First-principles data

Formula & Space group & Functional & Density of states within about 0.2 eV of the Fermi energy [states/eV per atom] & Mean carrier speed at the Fermi energy [10⁵ m/s] \\
\hline
TiCoNiAl & P4mm & PBEsol & 0.937 & 2.645 \\